Computed values

PBE+D3(BJ) gives Cd5Mg (P-62m, No. 189) (remark: doubtful: it includes the strain energy of another functional's geometry) a ΔE_mix vs. P63/mmc Cd and P63/mmc Mg of -23.23 meV atom⁻¹.